DFT results

BaCsF3 (space group R3c) was studied in HSE06, where its cell volume per atom equals 25.3 Å³ per atom.
Within HISS, Ti2Rh4Ni2B (space group I4/mmm) is found to have a cell volume per atom of 12.3 Å³ per atom.
AuMgPdY (space group F-43m) was studied in OFR2, where its cell volume per atom equals 19.3 Å³ per atom.
In4GaSb5 (space group R3m) was studied in PBEsol, where its ΔE_f equals -0.07 eV/atom.
Within PBEsol, Ta2VMnCo2 (space group C2/m) is found to have a cell volume per atom of 12.9 Å³ per atom.
Within r2SCAN, As2AuBa2Li (space group P-6m2) ((10-10) biaxial strain, ε = -1%) is found to have a cell volume per atom of 27.0 Å³ per atom.
Within BLYP, AgF6KSn (space group P312) is found to have a VRH shear modulus G of 9.69 GPa, an E_VRH of 25.70 GPa, an elastic modulus C11 of 51.59 GPa, an elastic modulus C12 of 32.68 GPa and an elastic modulus C13 of 16.31 GPa.
Within PBEsol, IrNdSi3 (space group I4mm) (at the lattice parameters of NdCoSi3) is found to have a net magnetization of 0.64 μB per atom.